{"compound": "monoclinic ZrO2", "space_group": "P21/c", "system": "N on O's site next to interstitial F, charge -1, spin 1/2, on the O site with 3 Zr at a mean 2.09 Å, about C1 symmetry, nucleus: Zr with 6 O at 2.07 to 2.35 Å, 1 N at 2.13 Å and 1 F at 2.54 Å, 2.13 Å from the atom with the most spin", "method": "DD-PBE0 on HSE06 geometries", "remark": "this charge is never the stable one; the isotropic part lacks core polarization", "anisotropic component (A∥ − A_iso)/2 of the ⁹¹Zr hyperfine tensor [MHz]": -2.03}